According to DFT-PBEsol, BiIn4 (No. 164) (-1.6% uniaxial strain along [1-100]) has a V/N of 26.8 Å³ per atom.
At the DFT-PBEsol level, FeNb5 (No. 123) (-0.8% biaxial strain in the (001) plane) shows a mean density of states in a window of roughly ±0.2 eV centred on E_F of 0.941 states/eV per atom, a degree of spin polarisation around E_F of 6.22 %, a maximum local spin moment of 0.936 Bohr magnetons, an energy relative to the unstrained structure of 1.771 meV atom⁻¹ and an avg. in-plane stress (+ = tension) of -2.357 GPa.
At the DFT-HSE06 level, ScYS2 (No. 8) shows a V/N of 19.4 Å³ per atom.
According to PET-MAD-S 1.6 (machine-learned potential), Al2Ag6Ca3Sr (No. 160) has a Hill shear modulus of 24.35 GPa, a Young's modulus (Voigt–Reuss–Hill average) of 63.01 GPa, an elastic stiffness constant C11 of 89.39 GPa, an elastic stiffness constant C12 of 31.39 GPa, an elastic stiffness constant C13 of 32.57 GPa and an elastic stiffness constant C33 of 86.24 GPa.
According to DFT-r2SCAN, Zn4MgS4Se (No. 44) has a ΔE_f of -1.09 eV atom⁻¹.
At the optB86b-vdW level, Co7Ir (No. 225) shows a mean density of states in a window of roughly ±0.2 eV centred on E_F of 1.364 states/eV per atom, a degree of spin polarisation around E_F of -45.07 % and a maximum local spin moment of 1.844 Bohr magnetons.
According to r2SCAN+D4, Au2Rb5CsBr4 (No. 12) (-1% biaxial strain in the (001) plane) has a V/N of 42.0 Å³ per atom.
According to DFT-r2SCAN, BiIn3Sb4O12 (No. 1) (remark: doubtful: two programs disagree under PBEsol) has an a of 5.544 Å.